First-principles data

MoFeIr2 [P4/mmm]; r2SCAN; lattice constant a: 3.780 Å; lattice constant c: 3.774 Å; density: 16.51 g/cm³; mean distance to the nearest neighbour: 2.671 Å; mean distance from Fe to its 12 nearest neighbours: 2.672 Å
HfSSe, sheet, two layers, parallel, Se over Hf; r2SCAN+D3(BJ); lattice constant a: 3.686 Å; mean distance to the nearest neighbour: 2.579 Å; height between the outermost atoms: 9.176 Å; spacing of the two layers' centres: 6.193 Å
NbS2H [R3m]; r2SCAN+D3(BJ); lattice constant a: 3.324 Å; lattice constant c: 18.78 Å; density: 4.382 g/cm³; mean distance to the nearest neighbour: 2.218 Å; mean distance from S to its 6 nearest neighbours: 2.519 Å
Ti₂Nb₂C₃ [No. 12]; r2SCAN; lattice constant a: 10.20 Å; lattice constant b: 3.118 Å; lattice constant c: 5.386 Å; density: 6.247 g/cm³; mean distance to the nearest neighbour: 2.131 Å; β of the conventional cell: 99.57 °